Calculated properties

| Formula | Symmetry | Theory | Remark | ω$_{max}$(Γ) [cm-1] |
|---|---|---|---|---|
| TlAlW$_2$O$_8$ | P-3m1, no. 164 | MACE-MPA-0 (machine-learned potential) | without LO-TO splitting | 972 |
| CoPtGeSi$_3$ | R3m, no. 160 | HSE06 | without LO-TO splitting | 373 |
| Tl$_2$NbO$_3$F | I4mm, no. 107 | PBEsol | without LO-TO splitting | 763 |
| MnCr$_2$Co$_5$ | Cmmm, no. 65 | PBEsol | without LO-TO splitting | 317 |